Computed values

## ferroelectric Pca2_1 HfO2(001) film sandwiched between W(110) electrodes under short-circuit conditions, 8 cation planes thick, bcc W strained to fit the film, abrupt single-domain model, polarization counted from cubic fluorite, with 1/2 O added for each outermost cation at its top interface, polarized toward the top interface, at the interface that the polarization points away from
r²SCAN+rVV10 results
remark: not checked against measurements
areal density of contacts between oxygen in the film and tungsten in the electrode: 19.1 per nm²
shortest O(film)–W(electrode) distance: 2.06 angstrom
average O–W contact length (O in the film, W in the electrode): 2.18 angstrom
areal density of contacts between hafnium in the film and tungsten in the electrode: 29.3 per nm²
shortest Hf(film)–W(electrode) distance: 2.93 angstrom
average Hf–W contact length (Hf in the film, W in the electrode): 3.46 angstrom

## ferroelectric Pca2_1 Hf0.5Zr0.5O2(001) film sandwiched between W(110) electrodes under short-circuit conditions, 8 cation planes thick, ordered alloy, bcc W strained to fit the film, abrupt single-domain model, polarization counted from cubic fluorite, with Sr in place of all the outermost cations and 1 O removed for each outermost cation at its top interface, polarized away from the top interface, at the interface that the polarization points toward
r²SCAN+rVV10 results
remark: not checked against measurements
areal density of contacts between oxygen in the film and tungsten in the electrode: 8.8 per nm²
shortest O(film)–W(electrode) distance: 2.03 angstrom
average O–W contact length (O in the film, W in the electrode): 2.10 angstrom
areal density of contacts between zirconium in the film and tungsten in the electrode: 15.1 per nm²
shortest Zr(film)–W(electrode) distance: 2.80 angstrom
average Zr–W contact length (Zr in the film, W in the electrode): 3.25 angstrom